Computed values

Q: What does r2SCAN+rVV10 give for orthorhombic YCuS₂(100) with a cubic SnF₃(100) overlayer?
A: The work of separation is 0.758 J m-2, the minimum atom–atom distance between film and substrate is 2.24 Å and the interface dipole barrier is 0.135 eV.

Q: What does r2SCAN+rVV10 give for monoclinic BiVO₄(010) with an orthorhombic CaMnO₃(010) overlayer?
A: The work of separation is 1.84 J m-2, the minimum atom–atom distance between film and substrate is 1.94 Å and the interface dipole barrier is 0.228 eV.

Task: estimate the r2SCAN+rVV10 result for cubic SrCl₂(110) with a cubic GaAs(110) overlayer.
Answer: work of separation 0.323 J m-2, minimum atom–atom distance between film and substrate 2.37 Å and interface dipole barrier 1.39 eV

Task: estimate the r2SCAN+rVV10 result for cubic BAs(111)B with a trigonal La₂O₃(0001) overlayer.
Answer: work of separation 1.25 J m-2, minimum atom–atom distance between film and substrate 1.35 Å and interface dipole barrier -1.84 eV

Q: What does r2SCAN+rVV10 give for rhombohedral Al₄C₃(0001) with a tetragonal SrHBr(001) overlayer?
A: The work of separation is 0.271 J m-2, the minimum atom–atom distance between film and substrate is 3.19 Å and the interface dipole barrier is -0.0930 eV.

Q: What does r2SCAN+rVV10 give for trirutile MgTa₂O₆(100) with a cubic BaZrO₃(100) overlayer?
A: The work of separation is 1.48 J m-2, the minimum atom–atom distance between film and substrate is 1.83 Å and the interface dipole barrier is -2.04 eV.

Q: What does r2SCAN+rVV10 give for P42/mnm TiO2(110) on F-43m InP(110)?
A: The work of separation is 0.420 J m-2, the minimum atom–atom distance between film and substrate is 1.61 Å and the interface dipole barrier is 0.777 eV.

Task: estimate the r2SCAN+rVV10 result for orthorhombic Cs₂S₃(110) with a tetragonal La₂O₂Te(101) overlayer.
Answer: work of separation 0.494 J m-2, minimum atom–atom distance between film and substrate 2.98 Å and interface dipole barrier -0.311 eV

Q: What does r2SCAN+rVV10 give for hexagonal BeO(11-20) with an orthorhombic Ca₂Si(100) overlayer?
A: The work of separation is 0.513 J m-2, the minimum atom–atom distance between film and substrate is 2.40 Å and the interface dipole barrier is 0.152 eV.

Q: What does r2SCAN+rVV10 give for Pm-3n W(100) on Fd-3m Lu2Ti2O7(100) (remark: this method failed a lab check: work of separation)?
A: The work of separation is 2.04 J m-2.

Task: estimate the r2SCAN+rVV10 result for cubic SrO(100) with a bcc Mo(100) overlayer (remark: this method failed a lab check: work of separation).
Answer: work of separation 1.44 J m-2

Q: What does r2SCAN+rVV10 give for cubic Mo₃Si(100) with a body-centered tetragonal In(110) overlayer?
A: The work of separation is 2.87 J m-2, the minimum atom–atom distance between film and substrate is 2.72 Å and the contact potential difference Φ(In) − Φ(Mo₃Si) is 0.0858 eV.